Simulation summary

| Crystal | Space group | Functional | Spin polarisation of the current, negative for the minority spin [%] | Lowest plasma frequency of any direction [eV] | Highest plasma frequency of any direction [eV] | Resistivity times mean free path [10⁻¹⁶ Ω m²] | Resistivity times mean free path, along the best axis [10⁻¹⁶ Ω m²] | Resistivity times mean free path, along the worst axis [10⁻¹⁶ Ω m²] |
|---|---|---|---|---|---|---|---|---|
| Cu2Si | Fm-3m | DFT (r2SCAN) | 0.00 | 9.23 | 9.23 | 6.5 | 6.5 | 6.5 |
| FeB-type CuLa | - | DFT (r2SCAN) | 0.00 | 2.14 | 2.85 | 30.0 | 25.6 | 34.3 |